RPBE//rev-vdW-DF2 run on the reaction CH3C(O)2CHC(CH)O* → CH3C(O)2CHC(C)O* + H* on Rh(100) (remark: not checked against measurements) finished: reaction energy (each species adsorbed separately) = -0.11 eV